Simulation summary

Be4Se3S (P-43m) by DFT (PBEsol) → crystal density 3.907 g/cc, mean NN distance 2.160 Å, a 5.061 Å, average distance from Se to its 4 nearest neighbors 2.213 Å, average distance from S to its 4 nearest neighbors 2.129 Å
ScAl3Ga4S12 (R3) by DFT (PBE) → crystal density 3.518 g/cc, mean NN distance 2.404 Å, a 6.194 Å, cell length c 33.65 Å, average distance from Sc to its 6 nearest neighbors 2.555 Å, average distance from Al to its 6 nearest neighbors 2.436 Å
NbWSe3S (Cm) by PBE+D3(BJ) → crystal density 7.684 g/cc, mean NN distance 2.491 Å, a 11.53 Å, unit-cell parameter b 6.638 Å, cell length c 7.240 Å, lattice angle β of the conventional cell 121.6 °
In3GaAl2As6 (Pm) by DFT (r2SCAN) → crystal density 4.971 g/cc, mean NN distance 2.497 Å, a 7.209 Å, unit-cell parameter b 4.165 Å, cell length c 10.21 Å, lattice angle β of the conventional cell 90.04 °
SnGeSe3S (P1) by DFT (PBEsol) → crystal density 4.585 g/cc, mean NN distance 2.337 Å, a 5.751 Å, unit-cell parameter b 5.839 Å, cell length c 6.393 Å, average distance from S to its 2 nearest neighbors 2.336 Å
Sc2Al2SiO8 (C2/m) by DFT (PBEsol) → crystal density 3.785 g/cc, mean NN distance 1.851 Å, a 11.38 Å, unit-cell parameter b 2.895 Å, cell length c 9.596 Å, lattice angle β of the conventional cell 123.6 °
KNaAlGaTe4 (I222) by DFT (PBEsol) → crystal density 4.716 g/cc, mean NN distance 2.842 Å, a 6.842 Å, unit-cell parameter b 8.276 Å, cell length c 8.322 Å, average distance from Al to its 4 nearest neighbors 2.649 Å
Fe3Rh3Si2Ge (P-6) by DFT (PBEsol) → crystal density 8.457 g/cc, mean NN distance 2.416 Å, a 6.336 Å, cell length c 3.417 Å, average distance from Ge to its 9 nearest neighbors 2.558 Å, average distance from Si to its 9 nearest neighbors 2.450 Å
Hg3Zn3Te4Se2 (Cm) by DFT (PBEsol) → crystal density 6.945 g/cc, mean NN distance 2.580 Å, a 7.503 Å, unit-cell parameter b 13.02 Å, cell length c 7.177 Å, lattice angle β of the conventional cell 90.06 °
Sn4S5Te3 (Cm) by DFT (PBEsol) → crystal density 5.338 g/cc, mean NN distance 2.667 Å, a 12.80 Å, unit-cell parameter b 8.070 Å, cell length c 7.318 Å, lattice angle β of the conventional cell 123.1 °
Ni4GeSi3 (Pm) by DFT (PBE) → crystal density 6.449 g/cc, mean NN distance 2.304 Å, a 5.250 Å, unit-cell parameter b 3.375 Å, cell length c 5.692 Å, lattice angle β of the conventional cell 90.04 °
silicon diselenide (Fdd2) by DFT-LDA → crystal density 3.969 g/cc, mean NN distance 2.276 Å, a 11.89 Å, unit-cell parameter b 22.75 Å, cell length c 6.907 Å, average distance from Si to its 4 nearest neighbors 2.281 Å; vs experiment: SiSe2 (phase not stated): density = 3.665 g/cm³
In2AlGaP3As (Cm) by DFT (PBE) → crystal density 4.241 g/cc, mean NN distance 2.459 Å, a 8.177 Å, unit-cell parameter b 8.148 Å, cell length c 5.808 Å, lattice angle β of the conventional cell 90.01 °
Ta2WPtGe4 (Pm) by DFT (PBE) → crystal density 12.98 g/cc, mean NN distance 2.590 Å, a 4.812 Å, unit-cell parameter b 4.473 Å, cell length c 6.178 Å, lattice angle β of the conventional cell 97.30 °
Al4Ga8C3 (C2) by DFT (PBE) → crystal density 3.943 g/cc, mean NN distance 2.089 Å, a 12.58 Å, unit-cell parameter b 7.596 Å, cell length c 7.317 Å, lattice angle β of the conventional cell 122.3 °
Sn2PbGe8Si3 (Cm) by DFT (PBE) → crystal density 5.103 g/cc, mean NN distance 2.504 Å, a 13.85 Å, unit-cell parameter b 4.137 Å, cell length c 12.68 Å, lattice angle β of the conventional cell 96.11 °
Cu4Br3Cl (P-43m) by DFT (PBEsol) → crystal density 5.237 g/cc, mean NN distance 2.342 Å, a 5.516 Å, average distance from Cl to its 4 nearest neighbors 2.294 Å, average distance from Br to its 4 nearest neighbors 2.422 Å
sodalite-type zinc(II) oxide by DFT (PBE) → crystal density 4.462 g/cc, mean NN distance 2.003 Å, a 5.664 Å, average distance from Zn to its 4 nearest neighbors 2.003 Å; vs experiment: ZnO (phase not stated): density = 5.68 g/cm³ (single crystal, hexagonal, class 6mm)
Cu4IBr3 (P-43m) by DFT (PBEsol) → crystal density 5.621 g/cc, mean NN distance 2.449 Å, a 5.681 Å, average distance from I to its 4 nearest neighbors 2.530 Å, average distance from Br to its 4 nearest neighbors 2.438 Å
HfZr2S2Se2Te2 (C2) by r2SCAN+D3(BJ) → crystal density 5.703 g/cc, mean NN distance 2.648 Å, a 6.587 Å, unit-cell parameter b 11.41 Å, cell length c 6.508 Å, lattice angle β of the conventional cell 93.49 °
Na2TaNbO6 (R3) by DFT-LDA → crystal density 5.991 g/cc, a 5.428 Å, cell length c 13.55 Å, average distance from Nb to its 6 nearest neighbors 1.972 Å, average distance from Ta to its 6 nearest neighbors 1.976 Å
Si4Ge3C (P-43m) by DFT (PBEsol) → crystal density 3.963 g/cc, mean NN distance 2.143 Å, a 5.234 Å, average distance from Ge to its 4 nearest neighbors 2.364 Å, average distance from C to its 4 nearest neighbors 2.010 Å
B2PN (P-4m2) by DFT (PBEsol) → crystal density 3.212 g/cc, mean NN distance 1.728 Å, average distance from N to its 4 nearest neighbors 1.674 Å, average distance from P to its 4 nearest neighbors 1.888 Å
La4SO3Te2 (C222) by DFT (PBEsol) → crystal density 6.293 g/cc, mean NN distance 2.617 Å, a 5.961 Å, unit-cell parameter b 13.21 Å, cell length c 5.970 Å, average distance from O to its 4 nearest neighbors 2.420 Å